Simulation summary

formula  symmetry  system  method  remark  density of states within about 0.2 eV of the Fermi energy [states/eV per atom]
Mo<sub>3</sub>Si<sub>2</sub>  P4/mbm  lattice parameters set to Nb<sub>3</sub>Si<sub>2</sub> values  DFT-r2SCAN  doubtful: the average over energy may be far from the value at the Fermi level itself, and can even change the other way  0.661